{"compound": "monoclinic GaIn5TeSe5", "space_group": "Cm, #8", "system": "free-standing 2D crystal, 1 layer", "method": "r2SCAN+D3(BJ)", "remark": "doubtful", "electron affinity [eV]": 4.15}
{"compound": "monoclinic Mo4WS5Se5", "space_group": "Cm, #8", "system": "free-standing 2D crystal, 1 layer", "method": "EV93", "remark": "doubtful", "electron affinity [eV]": 3.64}